Q: What does rev-vdW-DF2 give for the carbon-depositing step CCHCCHC* → CHCCHC* + C* on the (10-11) face of ruthenium (remark: not checked against measurements)?
A: The reaction energy (each species adsorbed separately) is -0.76 eV.

Q: What does optB88-vdW//rev-vdW-DF2 give for the reaction Al(CH3CH(CH2)CH3)* + H* → Al* + CH3CH(CH3)CH3* on Al-terminated γ-TiAl(110) (remark: this method puts whole depositions too far uphill)?
A: The reaction energy (each species adsorbed separately) is 0.85 eV.

Task: estimate the RPBE//rev-vdW-DF2 result for the reaction CH3CH2OH* + F* → CH3CH2O* + HF* on Mo(110) precovered with 10.7 F per nm² (cell cross-section 1.12 nm^2) (remark: not checked against measurements; the layer rearranges into a higher form than its reference, and a lower one may exist; an adsorbed state may be short-lived; the layer has a lower arrangement that the search missed).
Answer: reaction energy (each species adsorbed separately) 0.32 eV

Q: What does ωB97M-V//r2SCAN+rVV10 give for the reaction O-H* + HfCp(NMe2)3 → O-Hf(C5H5)(NMe2)2* + HNMe2 (HfCp(NMe2)3 = (cyclopentadienyl)tris(dimethylamido)hafnium) at a full inhibitor layer of (dimethylamino)trimethylsilane (bound by SiMe3(NMe2) + H* → SiC3H9* + C2H7N; 2.5 per nm²) on amorphous HfO2 with 6.7×10¹⁴ OH/cm² (simulation cell cross-section 1.19 nm²) (remark: not checked against measurements; a surface atom is drawn up, over an unknown barrier; one patch of a glass that a learned potential made; other bonds change too; the separated products may be too high)?
A: The reaction energy (from the separated reactants to the separated products) is 0.06 eV.

Q: What does optB88-vdW//rev-vdW-DF2 give for N(CH3)3* → CH3N(CH2)CH3* + H* on the Al-terminated Al3Ta(110) surface (remark: not checked against measurements)?
A: The reaction energy (each species adsorbed separately) is 0.28 eV.

Q: What does r2SCAN+rVV10//rev-vdW-DF2 give for the reaction cyclo[C(CH)CHCHCHCH]* + O* → cyclo[C(C)CHCHCHCH]* + OH* on Ir(111) (remark: not checked against measurements)?
A: The reaction energy (each species adsorbed separately) is 0.25 eV.

Q: What does RPBE//rev-vdW-DF2 give for the reaction Ir(CH3C(O)CHC(CH2)O)(acac)2* → Ir(acac)2* + CH3C(O)CHC(CH2)O* on Al/Ir-terminated IrAl(110) (acac: acetylacetonate) (remark: this method puts whole depositions too far uphill)?
A: The reaction energy (each species adsorbed separately) is -1.51 eV.

Task: estimate the r2SCAN+rVV10//rev-vdW-DF2 result for the splitting of cyclo[CH(O)CH2CH2CHCHCH2CH2CH] into cycloocta-1,5-diene and atomic oxygen on rhodium (111) (all species adsorbed) (cod: 1,5-cyclooctadiene) (remark: not checked against measurements; the slab's lower magnetic state isn't used).
Answer: reaction energy (each species adsorbed separately) -0.66 eV

Q: What does rev-vdW-DF2 give for the dissociation of adsorbed Mo(NH2)Cl2 into adsorbed Mo(NH2)Cl and Cl on Mo/N-terminated β-Mo2N(001) (remark: this method puts whole depositions too far uphill; the program warned about an electronic state)?
A: The reaction energy (each species adsorbed separately) is -0.22 eV.

Task: estimate the optB88-vdW//rev-vdW-DF2 result for the O-transfer step from adsorbed CO2 to the Ni(111) surface, CO2* → CO* + O* (remark: not checked against measurements).
Answer: reaction energy (each species adsorbed separately) -1.07 eV

Task: estimate the optB88-vdW//rev-vdW-DF2 result for the reaction Ni(PF3)4* → Ni(PF3)3* + PF3* on Al/Ni-terminated NiAl(110) precovered with 4.9 Al(CH3) per nm² (cell cross-section 1.64 nm^2) (remark: this method puts whole depositions too far uphill).
Answer: reaction energy (each species adsorbed separately) -0.96 eV

Task: estimate the rev-vdW-DF2//r2SCAN+rVV10 result for the reaction O-H* + SnCl4 → O-SnCl3* + HCl on amorphous Al2O3 with 7.2×10¹⁴ OH/cm² (simulation cell cross-section 1.11 nm²) (remark: not checked against measurements; one patch of a glass that a learned potential made; other bonds change too; the slab has a lower form).
Answer: reaction energy (from the separated reactants to the separated products) -0.13 eV

Task: estimate the ωB97M-V//r2SCAN+rVV10 result for the reaction [C2H2N3]* + Ru(tmm)(CO)3 → [C2H2N3]Ru(tmm)(CO)2* + CO (Ru(tmm)(CO)3 = tricarbonyl(trimethylenemethane)ruthenium) at a full inhibitor layer of 1,2,4-triazole (bound by triazole + NH2* → C2H2N3* + NH3; 3.4 per nm²), less one molecule per cell, on a-Si3N4 with an areal density of 4.3 per nm² for NH2 and 4.3 per nm² for NH (simulation cell cross-section 1.16 nm²) (remark: not checked against measurements; its edge-sharing tetrahedra may be unusually reactive; one patch of a glass that a learned potential made; the slab has a lower form).
Answer: reaction energy (from the separated reactants to the adsorbed products) -0.11 eV

Q: What does r2SCAN+rVV10 give for the reaction [C3H7O]* + HfCl4 → Cl* + [C3H7O]HfCl3 at a full inhibitor layer of isopropanol (bound by iPrOH → C3H7O* + ½ H2; 4.0 per nm²) on pristine W(110) (simulation cell cross-section 1.48 nm²) (remark: not checked against measurements; the separated products may be too high)?
A: The reaction energy (from the separated reactants to the separated products) is -0.31 eV.

Task: estimate the RPBE//rev-vdW-DF2 result for the reaction Ru(Me-amd)2(CO)2* → Ru(CH3NC(CH3)NCH2)(Me-amd)(CO)2* + H* on Al-terminated RuAl(100) (Me-amd: N,N'-dimethylacetamidinate) (remark: this method puts whole depositions too far uphill).
Answer: reaction energy (each species adsorbed separately) -1.55 eV

Q: What does HSE06-D3(BJ)//r2SCAN+rVV10 with a ωB97M-V cluster correction give for the etch step (*Si)2SiCl2 → the surface without it + SiCl2(g) (SiCl2 leaving; once the site has reacted with 1 HCl) on Si(100)-(2×1):Cl with one Cl on each dimer atom (1.18 nm^2 surface supercell) (remark: not checked against measurements; includes the strain of a crowded layer)?
A: The reaction energy (to the adsorbed products, before desorption) is 2.26 eV.

Q: What does rev-vdW-DF2 give for the decomposition of adsorbed SiH2Cl2 to adsorbed SiH2Cl and adsorbed Cl on silicon-terminated C54 TiSi2(111) with 8.8 preadsorbed bromine atoms per square nanometer (cell cross-section 1.36 nm^2) (remark: not checked against measurements; the surface itself rearranges; the layer rearranges into a lower form than its reference; an adsorbed state may be short-lived; the layer has a lower arrangement that the search missed; the search may have missed a lower arrangement of the layer; may include a further rebuilding of the surface; the layer is metastable)?
A: The reaction energy (each species adsorbed separately) is 0.63 eV.

Q: What does r2SCAN+rVV10 give for the reaction Si-O + HF → Si-F + H-O of one molecule with one Si-O bond in vitreous MgSiO3 (for cleavage of one typical Si–O bond of length 1.7 Å, Si center bound to 4 O, departing O bound to 2 Si and 1 Mg, angles at O of 110° and 111° to the bond) (remark: this method missed its lab check on reaction energies; a learned potential made the glass; other bonds change too; the search is unsure in glasses with a metal; the search may have missed a lower form)?
A: The reaction energy (from the free gas and the empty glass, negative if favourable) is -0.99 eV.

Q: What does PBE0-D3(BJ) on r2SCAN+rVV10 geometries give for the reaction Si-N + HBr → Si-Br + H-N of one molecule with one Si-N bond in hydrogenated amorphous silicon carbonitride (SiCN:H) with 39% H (modelled as Si36N22C28H54) (at one 1.76 Å bond picked as typical, with the attacked Si bonded to 1 H, 1 N and 2 C, and the leaving N to 3 Si at angles of 106° and 117° to the bond) (remark: the same calculation in r2SCAN+rVV10 missed its lab check on reaction energies; the glass is a bond-switching model)?
A: The reaction energy (from the free gas and the empty glass, negative if favourable) is -1.06 eV.

Task: estimate the optB88-vdW//rev-vdW-DF2 result for the reaction Al(CH3)Cl* → AlCl* + CH3* on Al/Sc-terminated Al3Sc(111) (remark: this method puts whole depositions too far uphill).
Answer: reaction energy (each species adsorbed separately) 0.42 eV

Q: What does optB88-vdW//rev-vdW-DF2 give for TaF2* + H* → TaF* + HF* on Si-terminated TaSi2(10-12) (remark: this method puts whole depositions too far uphill)?
A: The reaction energy (each species adsorbed separately) is 1.27 eV.

Task: estimate the rev-vdW-DF2 on r2SCAN+rVV10 geometries result for the reaction Si-O + HF → Si-F + H-O of one molecule with one Si-O bond in Si30C10O55H30 model of organosilicate glass (SiCOH) with a methyl-to-silicon ratio of 1:3 (scission of one 1.64 Å bond chosen for its low-lying transition state, with 3 O and 1 C around the attacked silicon and 2 Si subtending 124° at the leaving oxygen) (remark: the same calculation in r2SCAN+rVV10 missed its lab check on reaction energies; the glass is a bond-switching model).
Answer: reaction energy (from the free gas and the empty glass, negative if favourable) -0.35 eV

Q: What does rev-vdW-DF2 on r2SCAN+rVV10 geometries give for the reaction Ta-O + H2 → Ta-H + H-O of one molecule with one Ta-O bond in amorphous Ta2O5 (at one 1.98 Å bond picked for a low transition state and for a low product, with the attacked Ta bonded to 5 O, and the leaving O to 2 Ta at an angle of 105° to the bond) (remark: the same calculation in r2SCAN+rVV10 missed its lab check on reaction energies; a learned potential made the glass; other bonds change too; the search is unsure in glasses with a metal; reducing the cations instead may be far more favourable; the attacked bond doesn't fully break)?
A: The reaction energy (from the free gas and the empty glass, negative if favourable) is 0.24 eV.

Q: What does RPBE//rev-vdW-DF2 give for Ti(NH3)F4* dissociation to Ti(NH3)F3* + F* on the TiN(100) surface exposing both N and Ti (remark: this method puts whole depositions too far uphill)?
A: The reaction energy (each species adsorbed separately) is 1.04 eV.

Task: estimate the optB88-vdW//rev-vdW-DF2 result for the surface step CH3CCCCH2(ads) → CH2CCCCH2(ads) + H(ads) on CsCl-structured RuSi(110) with mixed Ru/Si termination (remark: not checked against measurements).
Answer: reaction energy (each species adsorbed separately) 0.38 eV

Task: estimate the r2SCAN+rVV10//rev-vdW-DF2 result for the reaction MoO2I* → MoOI* + O* on Si-terminated hexagonal MoSi2(10-11) (remark: this method puts whole depositions too far uphill).
Answer: reaction energy (each species adsorbed separately) -0.05 eV

Q: What does rev-vdW-DF2//r2SCAN+rVV10 give for the reaction [CHO2]* + HfCl4 → Cl* + [CHO2]HfCl3 at a full inhibitor layer of HCOOH (bound by HCOOH + OH* → CHO2* + H2O; 4.1 per nm²) on amorphous SiO2 with 4.1 OH per nm² (1.45 nm² cell) (remark: not checked against measurements; one patch of a glass that a learned potential made; the slab has a lower form)?
A: The reaction energy (from the separated reactants to the adsorbed products) is -0.62 eV and the reaction energy (from the separated reactants to the separated products) is 0.16 eV.

Q: What does rev-vdW-DF2//r2SCAN+rVV10 give for the etch step HF(g) → F (on 1 Al) + H (on 1 N) (HF splitting its H-F bond, starting over Al and N) on unpassivated AlN(10-10) surface (supercell cross-section 0.93 nm²) (remark: not checked against measurements)?
A: The reaction energy (from the separated reactants to the product) is -3.44 eV.

Task: estimate the rev-vdW-DF2 on r2SCAN+rVV10 geometries result for the reaction Y-O + HF → Y-F + H-O of one molecule with one Y-O bond in vitreous Y2O3 (for a single typical 2.21 Å bond, target Y 6-fold coordinated by O, leaving O 4-fold by Y at 94°, 106° and 132° to the bond) (remark: the same calculation in r2SCAN+rVV10 missed its lab check on reaction energies; a learned potential made the glass; other bonds change too; the search is unsure in glasses with a metal; the molecule falls apart with no barrier; the attacked bond doesn't fully break).
Answer: reaction energy (from the free gas and the empty glass, negative if favourable) -0.91 eV

Q: What does HSE06-D3(BJ)//r2SCAN+rVV10 give for the reaction O-H* + Hf(OtBu)4 → O-Hf(OtBu)3* + tBuOH (Hf(OtBu)4 = tetrakis(tert-butoxo)hafnium) on Cu2O(100) with bridging OH at an areal density of 5.6/nm², standing in for copper's native oxide (simulation cell cross-section 1.43 nm²) (remark: not checked against measurements)?
A: The reaction energy (from the separated reactants to the adsorbed products) is -1.95 eV, the reaction energy (from the separated reactants to the separated products) is -1.22 eV, the reaction energy (from the separated reactants to the separated products, with the surface annealed) is -1.40 eV and the desorption energy of the gaseous product is 0.73 eV.

Q: What does rev-vdW-DF2 give for CH3N(CH3)CH2CH2NCH3* dissociation to CH3N(CH3)CH2CHNCH3* + H* on the NiSi(111) surface exposing both Ni and Si (remark: not checked against measurements)?
A: The reaction energy (each species adsorbed separately) is -0.43 eV.

Q: What does r2SCAN+rVV10 give for the reaction 2 As (top layer) → As2(g) + a dimer vacancy (desorption of a group V dimer) at the two atoms of one dimer (bare As and bare As) on clean Si(001)-2×1, strained by −3.0% in its plane, with its top layer of As (periodic surface cell, 2.22 nm²) (remark: not checked against measurements; for the first to leave a perfect terrace)?
A: The reaction energy (to the separated products) is 6.00 eV.